Simulation summary

## KO2Pt in P2/m
r²SCAN results
density: 7.71 g/cm³
cohesive energy: 4.11 eV/atom

## cubic CoSe2
GGA-PBE results
density: 7.19 g/cm³
energy above competing phases: 36 meV/atom
cohesive energy: 3.70 eV/atom
states at Fermi level: 0.45 per eV per atom
experiment: density = 7.1618 g/cm³ (300 K)

## AuCl2Na in C2/m
r²SCAN+rVV10 results
density: 4.83 g/cm³
cohesive energy: 3.07 eV/atom

## Al2Hf3Rh10Ta5 in P4/mmm
GGA-PBE results
density: 13.17 g/cm³
energy above competing phases: 39 meV/atom
cohesive energy: 6.90 eV/atom
states at Fermi level: 0.61 per eV per atom

## FeO6Ti2 in Fddd
r²SCAN+U results
density: 4.03 g/cm³

## cubic antiperovskite Ca3GeO in Pm-3m
GGA-PBE results
density: 3.26 g/cm³
cohesive energy: 4.08 eV/atom
states at Fermi level: 0.00 per eV per atom

## H6NiYb2 in I4/mmm
r²SCAN results
density: 8.30 g/cm³
cohesive energy: 3.06 eV/atom
states at Fermi level: 0.19 per eV per atom

## S in P3121
r²SCAN+rVV10 results
density: 2.15 g/cm³
cohesive energy: 3.03 eV/atom
experiment: S (Fddd): cohesive energy = 279 kJ/mol (atomisation enthalpy); S (octahedral (orthorhombic), Fddd): density = 2.07 g/cm³ (273 K)

## Ag2LaTe4Y in P-3m1
r²SCAN+rVV10 results
density: 6.69 g/cm³
energy above competing phases: 56 meV/atom
cohesive energy: 4.22 eV/atom

## LaSbOSe2 in Pmn21
r²SCAN results
density: 5.77 g/cm³
energy above competing phases: -28 meV/atom
cohesive energy: 4.74 eV/atom

## CNbPV in P-3m1
r²SCAN results
density: 6.27 g/cm³
energy above competing phases: 58 meV/atom
cohesive energy: 6.32 eV/atom
states at Fermi level: 0.38 per eV per atom

## H2O2Zn in R-3m
r²SCAN+rVV10 results
density: 4.01 g/cm³
cohesive energy: 3.69 eV/atom
experiment: H2O2Zn (ε, P212121): density = 3.053 g/cm³